| compound | symmetry | theory | result |
|---|---|---|---|
| KSrHg2 | Fm-3m, no. 225 | r²SCAN | width of the photon-energy range with indefinite permittivity 0.00 eV; CIELAB chroma C*_ab 28; CIE L* 88; a* (CIE 1976 L*a*b*) -1; CIE 1976 colour parameter b* 28; minimum plasma frequency over polarization directions 5.39 eV |
| Mg2Pt2Sn | P3m1, no. 156 | r²SCAN | width of the photon-energy range with indefinite permittivity 0.00 eV; CIELAB chroma C*_ab 3; CIE L* 77; a* (CIE 1976 L*a*b*) -2; CIE 1976 colour parameter b* -2; minimum plasma frequency over polarization directions 6.06 eV |
| Li2ZnGa2 | R-3m | r²SCAN | width of the photon-energy range with indefinite permittivity 0.00 eV; CIELAB chroma C*_ab 8; CIE L* 88; a* (CIE 1976 L*a*b*) -1; CIE 1976 colour parameter b* 8; minimum plasma frequency over polarization directions 6.51 eV |
| PdSeS | P212121, no. 19 | r²SCAN | width of the photon-energy range with indefinite permittivity 0.00 eV; CIELAB chroma C*_ab 6; CIE L* 69; a* (CIE 1976 L*a*b*) 6; CIE 1976 colour parameter b* 2; solar absorptance of a flat surface 58 % |
| CaSn4 | Cmmm, no. 65 | r²SCAN | width of the photon-energy range with indefinite permittivity 0.00 eV; CIELAB chroma C*_ab 1; CIE L* 92; a* (CIE 1976 L*a*b*) 0.00; CIE 1976 colour parameter b* 1; minimum plasma frequency over polarization directions 5.62 eV |
| ZrRe | Pm-3m, no. 221 | r²SCAN+rVV10 | width of the photon-energy range with indefinite permittivity 0.00 eV; CIELAB chroma C*_ab 6; CIE L* 70; a* (CIE 1976 L*a*b*) -3; CIE 1976 colour parameter b* -5; minimum plasma frequency over polarization directions 7.86 eV |
| Pt5CdAs | P4/mmm | r²SCAN+rVV10 | width of the photon-energy range with indefinite permittivity 0.00 eV; CIELAB chroma C*_ab 4; CIE L* 85; a* (CIE 1976 L*a*b*) -1; CIE 1976 colour parameter b* 3; minimum plasma frequency over polarization directions 4.47 eV |
| SrNiSi3 | I4mm, no. 107 | r²SCAN | width of the photon-energy range with indefinite permittivity 0.00 eV; CIELAB chroma C*_ab 6; CIE L* 75; a* (CIE 1976 L*a*b*) 2; CIE 1976 colour parameter b* -6; minimum plasma frequency over polarization directions 3.74 eV |
| YZn5 | P6/mmm, no. 191 | r²SCAN | width of the photon-energy range with indefinite permittivity 0.00 eV; CIELAB chroma C*_ab 1; CIE L* 79; a* (CIE 1976 L*a*b*) -1; CIE 1976 colour parameter b* 0.00; minimum plasma frequency over polarization directions 5.11 eV |
| YRu3B2 | P6/mmm, no. 191 | r²SCAN | width of the photon-energy range with indefinite permittivity 0.00 eV; CIELAB chroma C*_ab 11; CIE L* 73; a* (CIE 1976 L*a*b*) 11; CIE 1976 colour parameter b* 1; minimum plasma frequency over polarization directions 3.89 eV |
| ZrTa2AlC2 | P63/mmc, no. 194 | r²SCAN | width of the photon-energy range with indefinite permittivity 0.01 eV; CIELAB chroma C*_ab 2; CIE L* 75; a* (CIE 1976 L*a*b*) 1; CIE 1976 colour parameter b* 2; minimum plasma frequency over polarization directions 2.25 eV |
| Sn4Sb5Te3 | P-3m1 | r²SCAN+rVV10 | width of the photon-energy range with indefinite permittivity 0.00 eV; CIELAB chroma C*_ab 1; CIE L* 93; a* (CIE 1976 L*a*b*) 0.00; CIE 1976 colour parameter b* 1; minimum plasma frequency over polarization directions 3.87 eV |
| ScPt2Si | Cmcm, no. 63 | r²SCAN+rVV10 | width of the photon-energy range with indefinite permittivity 0.08 eV; CIELAB chroma C*_ab 3; CIE L* 76; a* (CIE 1976 L*a*b*) 0.00; CIE 1976 colour parameter b* -3; minimum plasma frequency over polarization directions 2.91 eV |
| BaAu3Ga | P4/nmm, no. 129 | r²SCAN | width of the photon-energy range with indefinite permittivity 0.00 eV; CIELAB chroma C*_ab 6; CIE L* 73; a* (CIE 1976 L*a*b*) -1; CIE 1976 colour parameter b* -6; minimum plasma frequency over polarization directions 3.19 eV |
| Ta3SiC2S4 | P-3m1, no. 164 | r²SCAN+rVV10 | width of the photon-energy range with indefinite permittivity 0.89 eV; CIELAB chroma C*_ab 15; CIE L* 70; a* (CIE 1976 L*a*b*) 13; CIE 1976 colour parameter b* 8; minimum plasma frequency over polarization directions 0.17 eV |
| CsCdIn2 | Cmcm, no. 63 | r²SCAN+rVV10 | width of the photon-energy range with indefinite permittivity 2.17 eV; CIELAB chroma C*_ab 4; CIE L* 79; a* (CIE 1976 L*a*b*) -2; CIE 1976 colour parameter b* -4; minimum plasma frequency over polarization directions 0.93 eV |